compound, symmetry, theory, electron band mass [m0]
Bi1 Ca3 P1, "P21/m, monoclinic", r2SCAN+rVV10, 0.23
Na6(PO4)2·H2O, "C2/c, monoclinic", r2SCAN meta-GGA, 0.50
Nd2O2(CO3), Cmcm, r2SCAN meta-GGA, 1.00
Ba3 F1 Ga1 O4, "I4/mcm, tetragonal", r2SCAN meta-GGA, 0.90
Cs1 S4 Si1 Y1, "P21, monoclinic", r2SCAN+rVV10, 1.40
Am1 O4 V1, "Fddd, orthorhombic", r2SCAN meta-GGA, 27.00
Cs1 Li1 O8 Os2, "C2/m, monoclinic", r2SCAN meta-GGA, 6.50
AgH4F5, I41/a, r2SCAN meta-GGA, 0.64